Q: What does r²SCAN give for a substitutional Pt impurity at the Ir site (4-fold site) in BaIr2Sn2 (space group #67) (1 of 12 replaced)?
A: The length of lattice vector a is 6.465 Å, the lattice parameter b is 6.560 Å, the length of lattice vector c is 11.01 Å, the average distance from the impurity site to the 4 nearest atoms is 2.704 Å and the lattice volume change on a per-atom basis is 0.360 %.